Calculated properties

When MoOCl₄* → MoOCl₃* + Cl* on Mo-precovered, Si-terminated tetragonal MoSi₂(112) (19.4 Mo/nm²) (1.24 nm² surface supercell) is calculated with r²SCAN+rVV10//rev-vdW-DF2 (remark: the same calculation in rev-vdW-DF2 missed its lab check on clean surfaces' barriers; the saddle has no imaginary mode on a rigid slab; an earlier saddle may be higher), the energy of the transition state relative to the gas-phase reactant is -8.45 eV. We ran RPBE//rev-vdW-DF2 on loss of one Cl atom from adsorbed SiClI₃ to the surface, forming SiI₃* and Cl*, on Si-terminated NiSi₂(111) (remark: a lower path, on which other bonds change too, may exist) and found that its energy of the transition state relative to the gas-phase reactant is 1.05 eV. We ran r²SCAN+rVV10//rev-vdW-DF2 on the reaction SiH3N(C(CH3)(NCH3))(CH3)* → Me-amd* + SiH3* on Rh(111) (Me-amd: N,N'-dimethylacetamidinate) (remark: the same calculation in rev-vdW-DF2 missed its lab check; it probably has a faster way to split; only an estimate, as no saddle converged; the slab's lower magnetic state isn't used; a reactant or product has no intact minimum) and found that its energy of the transition state relative to the gas-phase reactant is -0.67 eV. We ran RPBE//rev-vdW-DF2 on the reaction Ru(C6H6)(chd)* → Ru(chd)* + C6H6* on Ru(0001) precovered with 5.0 O per nm² (1.59 nm² cell, chd: 1,3-cyclohexadiene) (remark: any barrier to entering the layer is left out; DFT didn't follow the whole path; the saddle is mainly another motion than the bond's breaking) and found that its energy of the transition state relative to the gas-phase reactant is 2.15 eV. When SiH₄* → SiH₃* + H* on Mo(110) already carrying 10.7 × 10¹⁴ F adatoms/cm² (1.12 nm² surface supercell) is calculated with rev-vdW-DF2 (remark: this method missed its lab check on clean surfaces' barriers; the layer has a lower arrangement that the search missed; the layer rearranges into a higher form than its reference, and a lower one may exist; the top lies below the separated reactants or products), the energy of the transition state relative to the gas-phase reactant is -1.37 eV. We ran r²SCAN+rVV10//rev-vdW-DF2 on the reaction AlH2Br* → AlH2* + Br* on Al-terminated γ-TiAl(110) (remark: the same calculation in rev-vdW-DF2 missed its lab check; the slab's lower magnetic state isn't used) and found that its energy of the transition state relative to the gas-phase reactant is -1.87 eV. We ran rev-vdW-DF2 on loss of one Cl atom from adsorbed SiCl₃N(CH₃)₂ to the surface, forming SiCl₂N(CH₃)₂* and Cl*, on Si-terminated Mo₃Si(110) (remark: this method missed its lab check) and found that its energy of the transition state relative to the gas-phase reactant is -0.40 eV. When the reaction Ru(acac)2(CO)2* → Ru(CH3C(O)CC(CH3)O)(acac)(CO)2* + H* on Al-terminated RuAl(100) precovered with 1.9 acac per nm² (1.61 nm² cell, acac: acetylacetonate) is calculated with RPBE//rev-vdW-DF2 (remark: the barrier may be too high, as the path starts above the reactants' lowest state; any barrier to entering the layer is left out), the energy of the transition state relative to the gas-phase reactant is 1.77 eV. We ran optB88-vdW//rev-vdW-DF2 on the reaction WOI4* → WOI3* + I* on W(110) (remark: the same calculation in rev-vdW-DF2 missed its lab check; a reactant or product has no intact minimum) and found that its energy of the transition state relative to the gas-phase reactant is -6.82 eV. We ran RPBE//rev-vdW-DF2 on HCN* → CN* + H* on Al/Ni-terminated NiAl(110) with 7.5 preadsorbed Al(CH₃) per nm² (0.94 nm² surface supercell) (remark: the barrier may be too high, as the path starts above the reactants' lowest state; the saddle has no imaginary mode on a rigid slab; the layer rearranges into a higher form than its reference, and a lower one may exist) and found that its energy of the transition state relative to the gas-phase reactant is 2.31 eV and its energy of the transition state less that on the clean surface, both relative to the gas is 1.65 eV. We ran RPBE//rev-vdW-DF2 on the reaction Cu(acac)2* → Cu(acac)* + acac* on Al-terminated θ-CuAl2(001) precovered with 5.5 CH3 per nm² (1.83 nm² cell, acac: acetylacetonate) (remark: the saddle has no imaginary mode on a rigid slab; the surface itself rearranges; the layer rearranges into a higher form than its reference, and a lower one may exist) and found that its energy of the transition state relative to the gas-phase reactant is 0.72 eV. We ran optB88-vdW//rev-vdW-DF2 on the dissociation of Si₃H₈* into SiH₃SiHSiH₃* and H* on the Si-terminated C54 TiSi₂(111) surface precovered with 10.3 Cl atoms/nm² (1.36 nm² surface supercell) (remark: the same calculation in rev-vdW-DF2 missed its lab check on clean surfaces' barriers; the layer has a lower arrangement that the search missed; the surface itself rearranges; counts from the reactant's rearranged layer; the top may be too high, as its layer is in a higher form than the reactant's; may include a further rebuilding of the surface) and found that its energy of the transition state relative to the gas-phase reactant is 1.59 eV.